Calculated properties

compound  symmetry  case  method  remark  result
rutile (TiO2)  -  ruthenium replacing titanium, charge +2, spin 1, about C2 symmetry, nucleus: Ti with 6 O at 1.89 to 2.13 Å, 3.66 Å from the atom with the most spin, mean of 2 alike  PBEsol on HSE06 geometries  not checked against measurements; the sign means little, as η is near 1  quadrupole coupling eQVzz/h of ⁴⁷Ti 22.1 MHz
fifth transition state in the aqueous cleavage of the Si-O bond of SiF3-OGa(OH)2(H2O) (a cluster model of a silicate of Ga) by F⁻  -  3 further explicit waters, etchant at 1 mol/L, associative path; at this point: Si-O breaks  B3LYP-D4/C-PCM  -  Si-O distance (bond to the leaving group) 2.911 Å; magnitude of the imaginary frequency 85 cm-1
grain-boundary diffusion of Mo along the (11-22)[1-100] symmetric tilt boundary of hcp Ru  -  -  r²SCAN  this method missed its lab check  migration barrier of the pair of substitutional Mo and a vacancy on Ru sites (along [1-100]) 2.05 eV; migration barrier of the pair of substitutional Mo and a vacancy on Ru sites (along [11-2-3]) 1.38 eV
cubic Sc2O3  Ia-3  interstitial Ta, with the pure elements as reservoirs  HSE  a lower state may be missing; an unsure finite-size correction; a hybrid suits this metal reservoir poorly; not checked against measurements  formation energy with Fermi level at valence band top (charge +5) -11.45 eV